| Crystal | Space group | Functional | Energy of mixing from SnGe2SiSe8 and SnGe2SiS8 in the P2 structure [meV/atom] |
|---|---|---|---|
| monoclinic SnGe$_2$SiSe$_4$S$_4$ | P2, No. 3 | revPBE0 | 5.152 |